Computed values

Compound	Space group	Case	Method	Result
Au5AgSb	P4/mmm	-4.5% biaxial strain in the (100) plane	GGA-PBEsol	density of states within about 0.2 eV of the Fermi level 0.361 states/eV per atom; energy relative to the unstrained cell 22.71 meV/atom; mean in-plane stress, positive in tension -4.997 GPa
Ir2 Ni1 Ru5	R3̄m	on the lattice of Ru5Co2Ni	r²SCAN	density of states within about 0.2 eV of the Fermi level 1.380 states/eV per atom